At the G0W0@r²SCAN level, AlB2-type TiB2 in P6/mmm, hexagonal shows an excited-electron lifetime at 2 eV from one-shot GW of 16.9 fs, an inelastic mean free path of electrons at 2 eV from one-shot GW of 8.5 nm, an inelastic mean free path of electrons at 5 eV from one-shot GW of 0.8 nm, a G0W0 hole lifetime at 2 eV of 19.5 fs and an inelastic mean free path (IMFP) of 2 eV holes from G₀W₀ of 11.8 nm.
According to G0W0@r²SCAN, Cd3Ag in P-6m2, hexagonal has an excited-electron lifetime at 2 eV from one-shot GW of 18.4 fs, an inelastic mean free path of electrons at 2 eV from one-shot GW of 23.7 nm, an inelastic mean free path of electrons at 5 eV from one-shot GW of 4.8 nm, a G0W0 hole lifetime at 2 eV of 11.8 fs and an inelastic mean free path (IMFP) of 2 eV holes from G₀W₀ of 14.9 nm.
According to G0W0@r²SCAN, Al2GaC in P-3m1, trigonal has an excited-electron lifetime at 2 eV from one-shot GW of 9.7 fs, an inelastic mean free path of electrons at 2 eV from one-shot GW of 8.0 nm, an inelastic mean free path of electrons at 5 eV from one-shot GW of 2.1 nm, a G0W0 hole lifetime at 2 eV of 18.3 fs and an inelastic mean free path (IMFP) of 2 eV holes from G₀W₀ of 7.9 nm.
According to G0W0@r²SCAN, rock-salt LuSe in Fm-3m has an excited-electron lifetime at 2 eV from one-shot GW of 6.2 fs, an inelastic mean free path of electrons at 2 eV from one-shot GW of 4.9 nm, an inelastic mean free path of electrons at 5 eV from one-shot GW of 0.9 nm, a G0W0 hole lifetime at 2 eV of 3.2 fs and an inelastic mean free path (IMFP) of 2 eV holes from G₀W₀ of 2.1 nm.
At the G0W0@r²SCAN level, Ta3MgN4 in P63/mmc, hexagonal (start: r²SCAN) shows an excited-electron lifetime at 2 eV from one-shot GW of 8.6 fs, an inelastic mean free path of electrons at 2 eV from one-shot GW of 4.3 nm, a G0W0 hole lifetime at 2 eV of 2.9 fs, an inelastic mean free path (IMFP) of 2 eV holes from G₀W₀ of 0.6 nm and an inelastic mean free path of electrons at 5 eV from one-shot GW of 0.8 nm.
According to G0W0@r²SCAN, Sn4Au3 in R-3m, rhombohedral (start: r²SCAN) has an excited-electron lifetime at 2 eV from one-shot GW of 13.6 fs, an inelastic mean free path of electrons at 2 eV from one-shot GW of 14.5 nm, a G0W0 hole lifetime at 2 eV of 10.0 fs, an inelastic mean free path (IMFP) of 2 eV holes from G₀W₀ of 8.0 nm and an inelastic mean free path of electrons at 5 eV from one-shot GW of 1.9 nm.
At the G0W0@r²SCAN level, Ba3Cs in Fm-3m, cubic (start: r²SCAN) shows an excited-electron lifetime at 2 eV from one-shot GW of 1.8 fs, an inelastic mean free path of electrons at 2 eV from one-shot GW of 0.6 nm, a G0W0 hole lifetime at 2 eV of 0.7 fs, an inelastic mean free path (IMFP) of 2 eV holes from G₀W₀ of 0.3 nm and an inelastic mean free path of electrons at 5 eV from one-shot GW of 0.2 nm.
According to G0W0@r²SCAN, In3Na2Ge3 in P63cm, hexagonal (start: r²SCAN) has an excited-electron lifetime at 2 eV from one-shot GW of 12.5 fs, an inelastic mean free path of electrons at 2 eV from one-shot GW of 8.2 nm, a G0W0 hole lifetime at 2 eV of 2.6 fs, an inelastic mean free path (IMFP) of 2 eV holes from G₀W₀ of 1.7 nm and an inelastic mean free path of electrons at 5 eV from one-shot GW of 1.6 nm.
According to G0W0@r²SCAN, PdP in P63/mmc has an excited-electron lifetime at 2 eV from one-shot GW of 6.1 fs, an inelastic mean free path of electrons at 2 eV from one-shot GW of 3.7 nm, an inelastic mean free path of electrons at 5 eV from one-shot GW of 2.4 nm, a G0W0 hole lifetime at 2 eV of 7.8 fs and an inelastic mean free path (IMFP) of 2 eV holes from G₀W₀ of 4.7 nm.
According to G0W0@r²SCAN, V3GeC2 in P63/mmc, hexagonal (start: r²SCAN) has an excited-electron lifetime at 2 eV from one-shot GW of 2.6 fs, an inelastic mean free path of electrons at 2 eV from one-shot GW of 0.5 nm, a G0W0 hole lifetime at 2 eV of 4.8 fs, an inelastic mean free path (IMFP) of 2 eV holes from G₀W₀ of 2.2 nm and an inelastic mean free path of electrons at 5 eV from one-shot GW of 0.4 nm.
According to G0W0@r²SCAN, Y4ON3 in Pm-3m has an excited-electron lifetime at 2 eV from one-shot GW of 5.0 fs, an inelastic mean free path of electrons at 2 eV from one-shot GW of 4.0 nm, an inelastic mean free path of electrons at 5 eV from one-shot GW of 0.9 nm, a G0W0 hole lifetime at 2 eV of 30.6 fs and an inelastic mean free path (IMFP) of 2 eV holes from G₀W₀ of 10.6 nm.
At the G0W0@r²SCAN level, MoYN2 in Pnma, orthorhombic shows an excited-electron lifetime at 2 eV from one-shot GW of 8.4 fs, an inelastic mean free path of electrons at 2 eV from one-shot GW of 2.1 nm, an inelastic mean free path of electrons at 5 eV from one-shot GW of 0.9 nm, a G0W0 hole lifetime at 2 eV of 6.6 fs and an inelastic mean free path (IMFP) of 2 eV holes from G₀W₀ of 1.9 nm.
According to G0W0@r²SCAN, D03 SnNi3 has an excited-electron lifetime at 2 eV from one-shot GW of 5.0 fs, an inelastic mean free path of electrons at 2 eV from one-shot GW of 5.8 nm, an inelastic mean free path of electrons at 5 eV from one-shot GW of 2.2 nm, a G0W0 hole lifetime at 2 eV of 1.7 fs and an inelastic mean free path (IMFP) of 2 eV holes from G₀W₀ of 0.2 nm.
At the G0W0@r²SCAN level, GaCd2C in P-31m, trigonal (start: r²SCAN) shows an excited-electron lifetime at 2 eV from one-shot GW of 15.2 fs, an inelastic mean free path of electrons at 2 eV from one-shot GW of 11.1 nm, a G0W0 hole lifetime at 2 eV of 10.8 fs, an inelastic mean free path (IMFP) of 2 eV holes from G₀W₀ of 9.6 nm and an inelastic mean free path of electrons at 5 eV from one-shot GW of 2.2 nm.